DFT results

At the DFT (r2SCAN) level, the V_O–S_O center in β-gallia (on the O site with 3 Ga neighbours at a mean 1.91 Å and the O site with 3 Ga neighbours at a mean 1.91 Å, net spin 0 μB at charge +2 and 1 μB at charge +1, in a metastable form at charge +2) (remark: one charge is never the lowest (negative U); one vibration describes it poorly; the host also self-traps holes; from an extrapolated curve; such barriers missed their lab check, and real ones can be far lower) shows a Marcus barrier for valence-band hole capture by the +1 charge state of 0.10 eV.